Cu2S (P43212), (001) surface, 13.0 Å film | PBEsol+D3(BJ) | ionization potential: 4.61 eV